{"compound": "interstitial In in amorphous Ru50Ta50", "system": "optimized from starting points in the largest free-volume pockets, avg. over sites", "method": "RPBE on r2SCAN geometries", "remark": "not checked against measurements; a learned potential made the glass; some hops don't start from their lowest state", "solution energy at the easiest hop's saddle against bulk In [eV]": 2.66}
{"compound": "interstitial Mo in amorphous Ni55W45", "system": "optimized from starting points in the largest free-volume pockets, avg. over sites", "method": "PBEsol on r2SCAN geometries", "remark": "not checked against measurements; a learned potential made the glass; other atoms move most in some hops", "solution energy at the easiest hop's saddle against bulk Mo [eV]": 2.90}
{"compound": "interstitial Ru in amorphous Pd80Si20", "system": "optimized from starting points in the largest free-volume pockets, avg. over sites", "method": "PBEsol on r2SCAN geometries", "remark": "not checked against measurements; a learned potential made the glass; other atoms move most in some hops; the electronic state varies in some hops", "solution energy at the easiest hop's saddle against bulk Ru [eV]": 2.65}